{"formula": "a free-standing (101) film of 6 cation layers cut from tetragonal (P42/nmc) ZrO2", "case": "indexed on a 3.6 × 3.6 × 5.2 Å cell, bare, doped with 2 Sc for Zr and 1 O vacancy per 45 Å² cell, dopants in the second cation layer", "xc": "r²SCAN on r²SCAN+rVV10 geometries", "remark": "not checked against measurements; the doped film is only metastable", "Sc solution energy with bixbyite Sc2O3 as source and monoclinic ZrO2 as sink [eV per Sc]": -0.001, "E_vac offset change vs. undoped film (dopant-side face − far face) [eV]": -0.92}